{"formula": "pristine β-Si3N4(0001)", "case": "F atom (in C2F2; bonded to C; F-C 1.35 Å) of reacted hexafluorobutadiene (split into C2F3 (on N and Si), C2F2 (on N and Si) and F (on Si)), coverage 0.67 per nm²", "xc": "PBEsol ΔSCF on r2SCAN+rVV10 geometries", "remark": "not checked against measurements; the surface is metastable, as it has a lower form; other products may be lower", "F 1s BE shift from gas-phase C4F6 F bonded to C with a 1.35 Å F–C bond [eV]": -1.59}
{"formula": "the reaction AlH(CH3)2Cl* → AlH(CH3)2* + Cl* on Al-terminated NiAl(100)", "xc": "harmonic transition-state theory on optB88-vdW//rev-vdW-DF2", "remark": "the same calculation in rev-vdW-DF2 missed its lab check on barriers", "base-10 logarithm of the per-site reverse rate constant in s⁻¹ at 300 °C and unit coverages": 8.5}
{"formula": "a shorted capacitor of polar (Pca21) ZrO2 (001) between Ti-ended TiN(111) electrodes", "case": "8 cation planes thick, rock-salt TiN strained to fit the film, abrupt single-domain model, polarization counted from cubic fluorite, with 1/2 O added for each outermost cation at its top interface, polarized away from the top interface", "xc": "RPBE on r2SCAN+rVV10 geometries", "remark": "the same calculation in HSE06 missed its lab check; a band edge is near the Fermi level in r2SCAN+rVV10, so carriers may spill into the film; electrons in the film probably pin an interface's barrier", "conduction-band offset from the electrode Fermi level (P away from the interface) [eV]": 0.49, "electron injection barrier at the electrode to which the polarization points [eV]": 0.20, "hole Schottky barrier height with polarization pointing away from the interface [eV]": 3.47, "hole SBH at the interface on the head side of the polarization vector [eV]": 3.76}
{"formula": "bare Ru(0001) surface", "case": "ordered monolayer of the phosphonic acid C7H9O3P (R-PO(OH)2 → RPO3H* + ½ H2, R = benzyl), 3.17 molecules per nm², 1 per cell", "xc": "rev-vdW-DF2", "remark": "this kind of calculation missed its lab check; such changes were mostly too negative", "work function difference (coated minus uncoated) [eV]": -1.97}
{"formula": "non-crystalline In–Ga–Zn oxide with [In]:[Ga]:[Zn] = 3:1:1", "case": "O atom (bonded to 3 In and 1 Ga; 2.94 Å from the defect) at an O vacancy holding one H (charge -1; as H on metal; the missing O was bonded to 2 In and 2 Zn; nearest metals Zn at 1.9 Å, In at 2.2 Å, In at 2.3 Å, Zn at 2.3 Å and Zn at 3.0 Å)", "xc": "HSE06 on r2SCAN geometries", "remark": "such values missed their lab check; a learned potential made the glass; it may ionize in a larger cell; metals trap two of the electrons, and in HSE06 such forms are almost never as stable as charge +1", "nuclear quadrupole coupling constant C_Q of ¹⁷O [MHz]": -1.31}
{"formula": "amorphous indium-gallium oxide (1:2 In:Ga)", "case": "O atom (neighbours Ga at 1.86 Å (which has 5 O), Ga at 1.93 Å (5 O), In at 2.44 Å (6 O); 2.87 Å from the defect) at an O vacancy (charge +2; the missing O was bonded to 1 In and 2 Ga; nearest metals Ga at 2.1 Å, Ga at 2.4 Å, Ga at 2.8 Å, In at 3.2 Å and Ga at 3.4 Å)", "xc": "LAK on r2SCAN geometries", "remark": "such values missed their lab check; a learned potential made the glass; includes a lasting rearrangement of the glass", "nuclear quadrupole coupling constant C_Q of ¹⁷O [MHz]": 5.06, "η (EFG)": 0.41}
{"formula": "cubic InP", "sg": "#216", "case": "As_P substitutional defect at a 30° Shockley partial with P core, Burgers vector 1/6⟨112⟩, line along ⟨110⟩, glide plane (111), core structure: glide set, with its core atoms paired along the line, one defect per 16.7 Å of line", "xc": "HSE06 on r2SCAN geometries", "remark": "the same calculation in r2SCAN missed its lab check in Si", "binding energy to the dislocation in charge state 0 (positive = attractive) [eV]": 0.09}
{"formula": "amorphous In-Ga-Zn oxide (In:Ga:Zn = 5:1:6)", "case": "mean spectrum of 56 random O atoms, defect-free, 1 eV broadening, energy scale calibrated to ZnO's measured peak", "xc": "r2SCAN with half a core hole", "remark": "not checked against measurements; a learned potential made the glass", "σ_peak (O K-edge absorption, 1st of 2 peaks) [Mb]": 0.92, "absolute height of the 2nd of 2 peaks in the oxygen K-edge absorption spectrum [Mb]": 0.90}